Formula	Symmetry	Case	Theory	Remark	Result
MoTaS2Se2	P-6m2, #187	-	LAK	doubtful	DOS within ~0.4 eV of E_F 0.375 states/eV per atom
Bi3Se4	R-3m, #166	-	vdW-DF-cx	doubtful	DOS within ~0.4 eV of E_F 0.351 states/eV per atom
inverse perovskite InLa3N	-	-	DFT-LDA	-	DOS within ~0.4 eV of E_F 0.581 states/eV per atom
Hf2TiCN2	P3m1	Si substituting for C, 1 in 4	r²SCAN	-	DOS within ~0.4 eV of E_F 0.280 states/eV per atom
Nb2CP MAX phase	-	Ta-for-Nb substitution, 1 out of 16	r²SCAN	-	DOS within ~0.4 eV of E_F 0.328 states/eV per atom
ordered InP0.25As0.5Sb0.25	Cmmm, #65	-	GGA-PBE	-	DOS within ~0.4 eV of E_F 0.464 states/eV per atom
tantalum disulphide	-	In-for-Ta substitution in a sheet, 14.3% In substitution	GGA-PBE	-	DOS within ~0.4 eV of E_F 0.367 states/eV per atom
Ru2TaTi	P4/mmm, #123	-	GGA-PBEsol	doubtful	DOS within ~0.4 eV of E_F 0.730 states/eV per atom
CoMnP	Pnma, #62	B-for-P substitution, 25% B substitution	r²SCAN	-	DOS within ~0.4 eV of E_F 0.401 states/eV per atom; spin polarisation of the electronic states near the Fermi level -33.92 %; total spin magnetic moment of the cell 14.08 μB; maximum site-projected spin moment 3.289 μB
ordered W0.5Mo0.5Si2	C2/m, #12	-	rSCAN	-	DOS within ~0.4 eV of E_F 0.096 states/eV per atom
ZrHf2CN2	P-3m1, #164	neutral Zr vacancy defect, 24-site supercell	GGA-PBE	-	DOS within ~0.4 eV of E_F 0.179 states/eV per atom
WSiC2	P3m1	-	r²SCAN	-	DOS within ~0.4 eV of E_F 0.356 states/eV per atom
Zr2Hf3CN4	Cm, #8	neutral Zr vacancy defect (next to 6 N), 30-site supercell	DFT-LDA	-	DOS within ~0.4 eV of E_F 0.219 states/eV per atom
FeNi6	R-3m	-	GGA-PBE	-	DOS within ~0.4 eV of E_F 1.369 states/eV per atom; spin polarisation of the electronic states near the Fermi level -61.06 %; maximum site-projected spin moment 2.540 μB
Sn2Zn3Ag3	Pm, #6	-0.5% biaxial strain in the (010) plane, indexed on the ordered cell	DFT-LDA	-	DOS within ~0.4 eV of E_F 0.305 states/eV per atom
iridium	-	-	GGA-PBE	-	DOS within ~0.4 eV of E_F 0.932 states/eV per atom
titanium diantimonide	I4/mcm, #140	Mg-for-Ti substitution, 1 out of 8	r²SCAN	-	DOS within ~0.4 eV of E_F 0.433 states/eV per atom
Mo3C2P	R32, #155	-	r²SCAN	-	DOS within ~0.4 eV of E_F 0.274 states/eV per atom
TaNb3	Fm-3m	neutral H interstitial, 32-atom cell	revPBE	-	DOS within ~0.4 eV of E_F 1.297 states/eV per atom
rutile vanadium(IV) oxide	P4_2/mnm, #136	Cr-for-vanadium substitution, 1 out of 8	DFT-LDA	-	DOS within ~0.4 eV of E_F 0.648 states/eV per atom; spin polarisation of the electronic states near the Fermi level -9.32 %; total spin magnetic moment of the cell 1.222 μB; maximum site-projected spin moment 1.789 μB
ordered PtS0.5Se1.5	P3m1, #156	Sb-for-Se substitution (site 3 of 3), 16.7% Sb substitution	DFT-LDA	-	DOS within ~0.4 eV of E_F 0.273 states/eV per atom
YC6	P6_3/mmc, #194	neutral C vacancy defect, 42-site supercell	GGA-PBEsol	-	DOS within ~0.4 eV of E_F 0.216 states/eV per atom
ReMo3S8	Pmm2, #25	Cl-for-S substitution (site 4 of 4), 12.5% Cl substitution	DFT-LDA	doubtful: the average over energy may be far from the value at the Fermi level itself, and can even change the other way	DOS within ~0.4 eV of E_F 0.437 states/eV per atom
ordered Ba0.5Sr0.5NbO3	P4/mmm, #123	neutral O vacancy defect (site 3 of 3), 30-site supercell	GGA-PBEsol	-	DOS within ~0.4 eV of E_F 0.272 states/eV per atom
MoN	P63/mmc	neutral N vacancy, 32-atom cell	DFT-LDA	-	DOS within ~0.4 eV of E_F 0.446 states/eV per atom
CdZn2Sb2P4	P-42m, #111	-	r²SCAN	-	DOS within ~0.4 eV of E_F 0.198 states/eV per atom; G_H 8.06 GPa; Hill Young's modulus E_H 23.12 GPa; max. Γ phonon freq. (computed cell) 293.2 1/cm
BeGeAs2	R3m, #160	Sb-for-Ge substitution, 1 out of 7	GGA-PBEsol	-	DOS within ~0.4 eV of E_F 0.126 states/eV per atom
Co7Hf4Ge6	Im-3m, #229	neutral Hf vacancy defect, 34-site supercell	GGA-PBEsol	-	DOS within ~0.4 eV of E_F 0.491 states/eV per atom
ordered RuCl0.5Br2.5	Amm2, #38	S-for-Br substitution (site 3 of 3), 5% S substitution	PBE+D3(BJ)	-	DOS within ~0.4 eV of E_F 0.642 states/eV per atom
AlGaCO	Pm	-	PBE+D3(BJ)	-	DOS within ~0.4 eV of E_F 0.110 states/eV per atom; mixing enthalpy with respect to R3m Ga2CO and R3m Al2CO -11.10 meV per atom
Li2SrPbN2	Fmmm	-	revTPSS	-	DOS within ~0.4 eV of E_F 0.174 states/eV per atom
PdPt3Si4	Pm, #6	Ga-for-Si substitution (site 3 of 4), 1 out of 16	r²SCAN	-	DOS within ~0.4 eV of E_F 0.235 states/eV per atom